Substitutional antimony on the tin site (site 1 of 2) in GdRu₄Sn₆ (I4̄2m) (16.7% Sb-doped) was studied in DFT (r2SCAN) (remark: doubtful: the average over energy may be far from the value at the Fermi level itself, and can even change the other way), where its D(E) averaged from about 0.4 eV below to about 0.4 eV above EF equals 0.216 states/eV per atom.
A neutral hafnium vacancy in Hf₃Zr₃TaN₈ (R3̄m) (periodic cell with 30 atoms) was studied in vdW-DF-cx, where its D(E) averaged from about 0.4 eV below to about 0.4 eV above EF equals 0.218 states/eV per atom.
Substitutional zinc on the nickel site (6-fold site) in Ti₄Ni₇Ge₆ (Im3̄m) (1/14 substitution) was studied in vdW-DF3-opt1, where its D(E) averaged from about 0.4 eV below to about 0.4 eV above EF equals 0.873 states/eV per atom.
Within DFT (PBEsol), a neutral calcium antisite on the platinum site (site 1 of 2) in CaPt₂ (P6₃/mmc) (periodic cell with 36 atoms) is found to have a D(E) averaged from about 0.4 eV below to about 0.4 eV above EF of 0.537 states/eV per atom.
Substitutional tantalum on the vanadium site in V₂GaC (P6₃/mmc) (25% Ta-doped) was studied in TM, where its D(E) averaged from about 0.4 eV below to about 0.4 eV above EF equals 0.535 states/eV per atom.
Within r2SCAN+SOC, BaHf₃N₄ (P6₃/mmc) is found to have a D(E) averaged from about 0.4 eV below to about 0.4 eV above EF of 0.261 states/eV per atom.
Within vdW-DF-C09, substitutional arsenic on the silicon site in Y₃Ag₃Si₂Ge (P31m) (1/6 substitution) is found to have a D(E) averaged from about 0.4 eV below to about 0.4 eV above EF of 0.232 states/eV per atom.
PuSi2 (P6/mmm) was studied in PBEsol+SOC (remark: not the ground state), where its D(E) averaged from about 0.4 eV below to about 0.4 eV above EF equals 1.650 states/eV per atom, its highest spin moment of any atom equals 4.271 Bohr magnetons and its maximum magnitude of the site-projected orbital moment equals 2.301 Bohr magnetons.
Substitutional sodium on the niobium site in cubic perovskite BaNbO₃ (Pm3̄m) (1/8 substitution) was studied in DFT (PBEsol) (remark: doubtful), where its D(E) averaged from about 0.4 eV below to about 0.4 eV above EF equals 0.221 states/eV per atom.
Within TM, substitutional lead on the niobium site (site 2 of 2) in monoclinic Nb₆C₅ (1/18 substitution) is found to have a D(E) averaged from about 0.4 eV below to about 0.4 eV above EF of 0.361 states/eV per atom.
Within DFT-LDA, Sb substituting for Pt (next to 1 S, 1 Se and 4 Te) in Pt4SSe4Te3 (P1) (1 in 8) is found to have a D(E) averaged from about 0.4 eV below to about 0.4 eV above EF of 0.332 states/eV per atom.
Zr4GaSb (P4/mcc) was studied in r2SCAN+SOC, where its D(E) averaged from about 0.4 eV below to about 0.4 eV above EF equals 0.636 states/eV per atom.
Within DFT-LDA, L10 AuCu is found to have a D(E) averaged from about 0.4 eV below to about 0.4 eV above EF of 0.287 states/eV per atom.
Hf substituting for Zr (3-fold site) in Zr3GeN2 (P63/mmc) (1 in 18) was studied in r2SCAN+SOC, where its D(E) averaged from about 0.4 eV below to about 0.4 eV above EF equals 0.331 states/eV per atom.
A neutral Pt vacancy (site 1 of 4) in TaPt9Cu2 (P4/mmm) (24-atom cell) was studied in DFT (r2SCAN), where its D(E) averaged from about 0.4 eV below to about 0.4 eV above EF equals 0.824 states/eV per atom.
Within DFT (PBEsol), substitutional silver on the platinum site (next to 4 Al and 8 Pt) in ScPt₆Al (P4/mmm) (1/24 substitution) is found to have a D(E) averaged from about 0.4 eV below to about 0.4 eV above EF of 0.524 states/eV per atom.
A neutral molybdenum vacancy (site 2 of 2) in VMo₂TaS₈ (Pmm2) (periodic cell with 24 atoms) was studied in rVV10 (remark: doubtful: the cell, or its vacuum, may be too small for this result), where its D(E) averaged from about 0.4 eV below to about 0.4 eV above EF equals 0.427 states/eV per atom.
Ba substituting for Sr (8-fold site) in Sr6Zn5Al (Cmmm) (16.7% Ba) was studied in optB88-vdW, where its D(E) averaged from about 0.4 eV below to about 0.4 eV above EF equals 0.646 states/eV per atom.
Substitutional platinum on the silver site (site 2 of 3) in Ag₅Cu₄ (C2/m) (1/20 substitution) was studied in BEEF-vdW, where its D(E) averaged from about 0.4 eV below to about 0.4 eV above EF equals 0.299 states/eV per atom.
Within DFT (PBEsol), a neutral Sr interstitial in Sr4YSe5 (I4/m) (30-atom cell) is found to have a D(E) averaged from about 0.4 eV below to about 0.4 eV above EF of 0.328 states/eV per atom.
A neutral Ge vacancy in CuGe (P63/mmc) (32-atom cell) was studied in HSEsol, where its D(E) averaged from about 0.4 eV below to about 0.4 eV above EF equals 0.272 states/eV per atom.
Ti3Co2Pd2As4 (Pm) was studied in DFT-LDA, where its D(E) averaged from about 0.4 eV below to about 0.4 eV above EF equals 0.686 states/eV per atom.
Substitutional rhodium on the ruthenium site in RuSn₂ (I4/mcm) (1/8 substitution) was studied in r2SCAN+SOC, where its D(E) averaged from about 0.4 eV below to about 0.4 eV above EF equals 0.572 states/eV per atom.
Mg₂AuZn₃ (R3̄m) was studied in optPBE-vdW, where its D(E) averaged from about 0.4 eV below to about 0.4 eV above EF equals 0.247 states/eV per atom.
TiMo3S2Te6 (P3m1) was studied in rVV10, where its D(E) averaged from about 0.4 eV below to about 0.4 eV above EF equals 0.360 states/eV per atom.
Within N12, substitutional titanium on the niobium site in ZrNbMn₄ (F4̄3m) (1/4 substitution) is found to have a D(E) averaged from about 0.4 eV below to about 0.4 eV above EF of 1.349 states/eV per atom, a degree of spin polarisation around EF of 13.54 %, a cell spin magnetic moment of 11.03 Bohr magnetons and a highest spin moment of any atom of 0.862 Bohr magnetons.
Within DFT (PBEsol), Y4Co4InGa (P4/m) is found to have a D(E) averaged from about 0.4 eV below to about 0.4 eV above EF of 0.947 states/eV per atom, a degree of spin polarisation around EF of -14.26 %, a polycrystalline shear modulus in the Voigt-Reuss-Hill approximation of 39.48 GPa, an E_Hill of 103.8 GPa, a Γ-point frequency of the computational cell's topmost phonon branch of 253.2 cm-1 and a highest spin moment of any atom of 0.462 Bohr magnetons.
Substitutional carbon on the boron site in SrPt₂B (P3₂12) (1/9 substitution) was studied in DFT (PBEsol), where its D(E) averaged from about 0.4 eV below to about 0.4 eV above EF equals 0.348 states/eV per atom.
Substitutional cobalt on the platinum site in Pt₂B (P6₃/mmc) (1/16 substitution) was studied in DFT (r2SCAN), where its D(E) averaged from about 0.4 eV below to about 0.4 eV above EF equals 0.492 states/eV per atom, its degree of spin polarisation around EF equals -10.92 % and its highest spin moment of any atom equals 1.820 Bohr magnetons.
Within hybrid DFT (HSE06), Br substituting for Te (site 3 of 3) in Au2GaTe3 (Cc) (1 in 18) is found to have a D(E) averaged from about 0.4 eV below to about 0.4 eV above EF of 0.308 states/eV per atom.
Substitutional cobalt on the iron site in cubic BaFeO₃ (Pm3̄m) (1/7 substitution) was studied in DFT (r2SCAN), where its D(E) averaged from about 0.4 eV below to about 0.4 eV above EF equals 0.163 states/eV per atom, its degree of spin polarisation around EF equals 15.36 %, its cell spin magnetic moment equals 25 Bohr magnetons and its highest spin moment of any atom equals 3.132 Bohr magnetons.
Be substituting for Pd in PdSe2 (Pa-3) (1 in 16) was studied in r2SCAN+SOC, where its D(E) averaged from about 0.4 eV below to about 0.4 eV above EF equals 0.545 states/eV per atom.